CsTlI3 (Pm-3m) by GGA-PBE -> enthalpy of formation -1.00 eV/atom
ZnMnTe2 (Cm, No. 8) by GGA-PBEsol -> enthalpy of formation -0.17 eV/atom
ordered PbZr0.5Ti0.5O3 (P4/mmm, No. 123), input structure in space group P4/mmm by WC (remark: doubtful: it includes the strain energy of another functional's geometry) -> enthalpy of formation -2.41 eV/atom
ordered AlP0.5Sb0.5 (P-4m2, No. 115) by GGA-PBEsol (remark: doubtful: it includes the strain energy of another functional's geometry) -> enthalpy of formation -0.28 eV/atom
Ba2TiNbO6 (P4/mmm) by GGA-PBEsol -> enthalpy of formation -3.10 eV/atom
Zn4Se3Te (P3m1) by GGA-PBEsol -> enthalpy of formation -0.58 eV/atom
NbPtS4 (P2/m, No. 10) by PBE+rVV10L (remark: doubtful: it includes the strain energy of another functional's geometry) -> enthalpy of formation -0.59 eV/atom
Bi2SbS3 (P-3m1, No. 164) by PET-OMat-S (machine-learned potential) -> enthalpy of formation -0.05 eV/atom
MgIn3 (P4/mmm, No. 123), input structure in space group P4/mmm by PBE+D3(BJ) -> enthalpy of formation -0.05 eV/atom
ordered TiTa0.5Nb0.5O4 (Pnc2, No. 30) by LDA (remark: doubtful: it includes the strain energy of another functional's geometry) -> enthalpy of formation -3.30 eV/atom
Y4Sb2Te3 (P-43m, No. 215) by revPBE (remark: doubtful: it includes the strain energy of another functional's geometry) -> enthalpy of formation -0.79 eV/atom
Ta2Nb3N5 (R-3m) by WC (remark: doubtful: it includes the strain energy of another functional's geometry) -> enthalpy of formation -1.13 eV/atom
CoRh (P3m1, No. 156) by GGA-PBE -> enthalpy of formation 0.08 eV/atom
ordered Na0.5Li0.5S (P-3m1, No. 164) by GGA-PBE (remark: doubtful: it includes the strain energy of another functional's geometry) -> enthalpy of formation -0.85 eV/atom
Ga2AlP3 (Cm, No. 8) by AM05 -> enthalpy of formation -0.43 eV/atom
AgSb2 (P21/c, No. 14) by PET-OMAD-S (machine-learned potential) -> enthalpy of formation 0.13 eV/atom
Pb3SSeTe (I4mm, No. 107) by GGA-PBE -> enthalpy of formation -0.48 eV/atom
SnZnO2 (P3m1, No. 156) by MACE-MPA-0+D3(BJ) (machine-learned potential) -> enthalpy of formation -1.31 eV/atom
ordered LiCl0.75Br0.25 (P4/mmm, No. 123) by PW91 (remark: doubtful: it includes the strain energy of another functional's geometry) -> enthalpy of formation -1.78 eV/atom
ordered In0.5Al0.5P (P-4m2, No. 115) by GGA-PBEsol -> enthalpy of formation -0.38 eV/atom
LaAs (P63/mmc, No. 194), starting prototype: NiAs by r²SCAN -> enthalpy of formation -1.64 eV/atom [experiment: LaAs (NaCl structure, Fm-3m): formation enthalpy -73 kcal/mol, or -1.58 eV/atom]
AuCrSe2 (P-3m1, No. 164) by GGA-PBE -> enthalpy of formation -0.16 eV/atom
WMo2N3 (P-3m1, No. 164) by BLYP (remark: doubtful: it includes the strain energy of another functional's geometry) -> enthalpy of formation -0.19 eV/atom
ordered W0.75Mo0.25S0.5Se1.5 (P3m1, No. 156) by rev-vdW-DF2 -> enthalpy of formation -0.69 eV/atom